We ran OFR2 on Co2NiRuAl4 (Pmm2) and found that its net moment is 0.05 μB per atom.
We ran HSE on tetragonal Na5Co2S4Br (I4mm) and found that its net moment is 0.00 μB per atom.